Calculated properties

Formula	Symmetry	System	Method	Remark	Site spin magnetisation (Voronoi-cell integration) [electrons]
diamond cubic Si	Fd-3m	C on Si's site next to S on Si's site, charge +1, spin 1/2, about C3v symmetry, nucleus: Si with 4 Si at 2.35 to 2.36 Å, 5.53 Å from the atom with the most spin, mean of 3 alike	r2SCAN on HSE06 geometries	sensitive to the k-mesh	0.014
4H-SiC	P63mc	F on C's site, 4H polytype, charge 0, spin 1/2, on the quasi-cubic site of C, about Cs symmetry, nucleus: Si with 3 C at 1.83 to 1.85 Å, with the most spin	r2SCAN on HSE06 geometries	-	0.368